{"compound": "β-Ga2O3", "system": "Pt_Ga, charge 0, spin 1/2, on the Ga site with 6 O at a mean 2.00 Å, about C1 symmetry, nucleus: Pt with 6 O at 2.01 to 2.29 Å, part of the defect and with the most spin", "method": "PBEsol on HSE06 geometries", "remark": "transition-metal guests' couplings missed their lab check; the orbital term is left out, and may be large", "¹⁹⁵Pt dipolar hyperfine constant A_dip (A∥ = A_iso + 2A_dip) [MHz]": 249}